crystal & system & theory & remark & etch product desorption energy [eV] \\
\hline
fluorinated bixbyite Y$_{2}$O$_{3}$(111) with 3.1 F/nm² & reaction YI2* + F* → Y vacancy + YFI2(g) at a top Y atom (originally bonded to 3 O and 3 F), 1.94 nm² cell & rev-vdW-DF2//r²SCAN+rVV10 & not checked against measurements; a state may be metastable & 7.65 \\
bare (0001) surface of α-Al$_{2}$O$_{3}$ & reaction AlCl3(CH3CN)2* + 3 H* (on O) → Al vacancy holding 3 H + AlCl3(CH3CN)2(g) at a top Al atom (originally bonded to 3 O), 1.37 nm² cell & r²SCAN+rVV10 & not checked against measurements; a state may be metastable; crowded by its periodic images & 3.17 \\
GaF$_{3}$(01$\bar{1}$2) surface at a six-coordinate site & reaction Ga(HCOO)3* → Ga vacancy + Ga(HCOO)3(g) at a top Ga atom (originally bonded to 6 F), 2.01 nm² cell & r²SCAN+rVV10 & not checked against measurements; a state may be metastable & 5.55 \\